Computed values

Task: estimate the r²SCAN result for an O atom (bonded to 1 In and 2 Zn; 2.64 Å from the defect) at interstitial H (charge -1; as H on metal; nearest metals In at 1.9 Å, In at 2.1 Å, Ga at 3.1 Å, Zn at 3.3 Å and Zn at 3.5 Å) in amorphous InGaZnO4 of low density (5.24 g/cm³) (remark: such values missed their lab check; a learned potential made the glass; usually not the lowest form at this charge).
Answer: ¹⁷O quadrupole coupling constant (C_Q) 5.01 MHz and ηQ 0.27